| Crystal | System | Method | Remark | Nuclear quadrupole coupling constant C_Q of ⁶⁷Zn [MHz] |
|---|---|---|---|---|
| amorphous InGaZnO4 | Zn atom (bonded to 4 O at 1.93 to 2.03 Å), defect-free, quenched sample 5 | HSE06 on r2SCAN geometries | such values missed their lab check; a learned potential made the glass | -21.8 |